First-principles data

With r2SCAN, we obtain for Cs₂MgClI₃ [Immm, no. 71] a K0 of 16 GPa.
With MACE-MPA-0 (machine-learned potential), we obtain for WCd₁₂ [Im3̄, no. 204] a K0 of 54 GPa.
With PET-OMat-S (machine-learned potential), we obtain for MoNi₂Ga [P4/mmm, no. 123] a K0 of 190 GPa.
Calculations on Al₂Ti₂O₇ [Fd3̄m, no. 227] with rigid-ion Morse (force field) yield a K0 of 209 GPa.
Calculations on W₂NbAl₅ [I4/mmm, no. 139] (cell parameters taken from Ti₂NbAl₅) with r2SCAN yield a K0 of 152 GPa.
Calculations on WMo3 [P2/m] with PET-OMat-S (machine-learned potential) yield a K0 of 259 GPa.
With PET-MAD-S 1.6 (machine-learned potential), we obtain for ordered ScP₀.₂As₀.₈ [Immm, no. 71] a K0 of 92 GPa.
With HSE12s, we obtain for Mo2CrTiN4 [P-3m1] a K0 of 342 GPa.
With PBEsol, we obtain for Fe3Ni [R-3m] a K0 of 189 GPa.
With MACE-MPA-0 (machine-learned potential), we obtain for Cu2FeGaSe4 [I-42m] a K0 of 62 GPa.
With r2SCAN, we obtain for NiCu₂Al₄ [Cmmm, no. 65] (cell parameters taken from IrCu₂Al₄) a K0 of 107 GPa.
With PET-OMat-S (machine-learned potential), we obtain for Ca2Rh3P [R-3m] a K0 of 119 GPa.